Simulation summary

Within r²SCAN+SOC, monoclinic Bi3SbS6 in #11 is found to have a r2SCAN band gap with spin-orbit coupling of 0.91 eV. Within r²SCAN+SOC, tetragonal CaHfO3 (calcium hafnate) in #140 is found to have a r2SCAN band gap with spin-orbit coupling of 4.60 eV. Within r²SCAN+SOC, orthorhombic HfCa2S4 in #65 is found to have a r2SCAN band gap with spin-orbit coupling of 2.06 eV. Within r²SCAN+SOC, orthorhombic Ge2ON2 in #44 is found to have a r2SCAN band gap with spin-orbit coupling of 3.23 eV. Experiment gives GaCuSeS (I-42d) an optical gap of 1.92 eV (absorption). orthorhombic GaCuSeS in #24 was studied in r²SCAN+SOC, where its r2SCAN band gap with spin-orbit coupling equals 0.90 eV. Measurements on Ga0.5In0.5As (alloy, F-43m) find a band gap of 0.72 eV (polycrystal, 300 K, direct, n = 5e16 to 2.5e18 cm-3, photoconductivity). CuPt-ordered GaInAs2 in #160 was studied in r²SCAN+SOC, where its r2SCAN band gap with spin-orbit coupling equals 0.08 eV. RbK2RhH6 in Fm-3m was studied in r²SCAN+SOC, where its r2SCAN band gap with spin-orbit coupling equals 3.47 eV. Within r²SCAN+SOC, monoclinic KVO2(SO4)·3H2O in #4 is found to have a r2SCAN band gap with spin-orbit coupling of 3.29 eV. C18H19BrO2 in P21 was studied in r²SCAN+SOC, where its r2SCAN band gap with spin-orbit coupling equals 2.84 eV. Within r²SCAN+SOC, monoclinic Be2MgBaF8 in #12 is found to have a r2SCAN band gap with spin-orbit coupling of 7.84 eV. C20H17NO2 in P1 was studied in r²SCAN+SOC, where its r2SCAN band gap with spin-orbit coupling equals 2.63 eV. Ag2HgGeSe2S2 in Fmm2 was studied in r²SCAN+SOC, where its r2SCAN band gap with spin-orbit coupling equals 0.23 eV. Within r²SCAN+SOC, CH5PO3N2 in P-1 is found to have a r2SCAN band gap with spin-orbit coupling of 4.70 eV. C8H7ClFNO in Cc was studied in r²SCAN+SOC, where its r2SCAN band gap with spin-orbit coupling equals 3.84 eV. triclinic Re3TlSe4Cl2 in #2 was studied in r²SCAN+SOC, where its r2SCAN band gap with spin-orbit coupling equals 1.62 eV. orthorhombic InKSiS4 in #63 was studied in r²SCAN+SOC, where its r2SCAN band gap with spin-orbit coupling equals 2.07 eV. C22H14BrN3 in Cc was studied in r²SCAN+SOC, where its r2SCAN band gap with spin-orbit coupling equals 2.49 eV. Within r²SCAN+SOC, tetragonal WAl6Ca4O16 in #82 is found to have a r2SCAN band gap with spin-orbit coupling of 4.62 eV. Within r²SCAN+SOC, hexagonal LuHSe in #187 is found to have a r2SCAN band gap with spin-orbit coupling of 1.86 eV. monoclinic Ba2SbO2SI in #11 was studied in r²SCAN+SOC, where its r2SCAN band gap with spin-orbit coupling equals 2.89 eV. triclinic C17H13NO in #2 was studied in r²SCAN+SOC, where its r2SCAN band gap with spin-orbit coupling equals 2.32 eV. cubic HfMgF6 in #225 was studied in r²SCAN+SOC, where its r2SCAN band gap with spin-orbit coupling equals 8.36 eV. Within r²SCAN+SOC, monoclinic Cu2AcKH6 in #15 is found to have a r2SCAN band gap with spin-orbit coupling of 1.46 eV. monoclinic C4H12Cl4S2Sn in #14 was studied in r²SCAN+SOC, where its r2SCAN band gap with spin-orbit coupling equals 3.11 eV.